compound & case & functional & result \\
\hline
gas-phase abstraction Pt(CH3)2(cod) + OH → Pt(CH2)(CH3)(cod) + H2O & cod: 1,5-cyclooctadiene & ωB97X-D3(BJ) & first reactant's reacting C–H bond length 1.10 angstrom; Mayer bond order of the reacting C-H bond in the first reactant 0.96; q(Pt) (Hirshfeld, reactant 1) 0.36 e; q$_{Hirshfeld}$(C) at the reaction site in the first reactant -0.27 e \\
transition state of the gas-phase abstraction Al(CH3CH(CH3)O)(CH3)2 + CH3 → Al(CH3CH(CH3)O)(CH2)(CH3) + CH4 & doublet path & ωB97X-D3(BJ) & r(C–H) for the bond being broken 1.30 angstrom; MBO of the breaking C–H bond 0.56; C-H distance (forming bond) 1.41 angstrom; Mayer bond order (MBO) of the C–H bond being formed 0.48 \\
the gas-phase abstraction Rh(cod)Cp + OH → Rh(cyclo[CH2CH2CHCHCH2CHCHCH])Cp + H2O & cod: 1,5-cyclooctadiene & ωB97X-D3(BJ) & first reactant's reacting C–H bond length 1.10 angstrom; Mayer bond order of the reacting C-H bond in the first reactant 0.93; q(Rh) (Hirshfeld, reactant 1) 0.35 e; q$_{Hirshfeld}$(C) at the reaction site in the first reactant -0.08 e \\
the reactant complex of the gas-phase abstraction Cu(acac)2 + H → Cu(CH3C(O)CHC(CH2)O)(acac) + H2 & triplet; acac: acetylacetonate & ωB97X-D3(BJ) & r_C–H (bond cleaved in the reaction) 1.10 angstrom; C-H MBO (bond broken on reaction) 0.95; interatomic distance for the H-H bond made in the reaction 3.52 angstrom; H–H Mayer bond order (bond formed in the reaction) 0.00 \\
the gas-phase reaction CH3CH2OH + Si(O)(OSiH3)3 → CH3CHOH + Si(OH)(OSiH3)3 & second reactant: a molecular model of a non-bridging oxygen, which is an Si-O radical; surface modeled: silica & ωB97X-D3(BJ) & first reactant's reacting C–H bond length 1.11 angstrom; Mayer bond order of the reacting C-H bond in the first reactant 0.96; q$_{Hirshfeld}$(C) at the reaction site in the first reactant -0.01 e \\
gaseous CH3NNH & - & PBE0-D3(BJ) & C–H distance 1.09 angstrom; C–N distance 1.45 angstrom; N-N distance 1.23 Å; N–H distance 1.03 angstrom \\
gaseous CH3Br & - & PBE0-D3(BJ) & C–H distance 1.08 angstrom; C–Br distance 1.93 angstrom \\
gas-phase abstraction Ru(PhEt)(chd) + OH → Ru(cyclo[C(CH2CH2)CHCHCHCHCH])(chd) + H2O & PhEt: ethylbenzene, chd: 1,3-cyclohexadiene & ωB97X-D3(BJ) & first reactant's reacting C–H bond length 1.10 angstrom; Mayer bond order of the reacting C-H bond in the first reactant 0.97; q(Ru) (Hirshfeld, reactant 1) 0.32 e; q$_{Hirshfeld}$(C) at the reaction site in the first reactant -0.12 e \\